First-principles data

crystal; symmetry; system; theory; remark; result
WSb; P6̄m2, no. 187; at 10 GPa; r²SCAN; -; "D(E) averaged from about 0.2 eV below to about 0.2 eV above E_F 0.808 states/eV per atom; mean magnitude of the group velocity on the Fermi surface 5.585 10⁵ m/s"
Ag₅CuSn₂; Pm, no. 6; -; LDA; doubtful: the k-mesh, or the interpolation on it, may be too coarse; D(E) averaged from about 0.2 eV below to about 0.2 eV above E_F 0.278 states/eV per atom
VMoN₂; P3̄m1, no. 164; under biaxial strain of -3% in the (0001) plane; LDA; -; "D(E) averaged from about 0.2 eV below to about 0.2 eV above E_F 0.431 states/eV per atom; mean magnitude of the group velocity on the Fermi surface 5.458 10⁵ m/s"
In₃GaSb₃As; Amm2, no. 38; -; vdW-DF-cx; doubtful; D(E) averaged from about 0.2 eV below to about 0.2 eV above E_F 0.079 states/eV per atom